the gas-phase reaction YCl3(NCMe) → YCl3 + MeCN (NCMe: acetonitrile) was studied in ωB97M-V//PBE0-D3(BJ) (remark: not checked against measurements), where its Gibbs energy of reaction at 700 K and 1 bar equals 32 kJ/mol.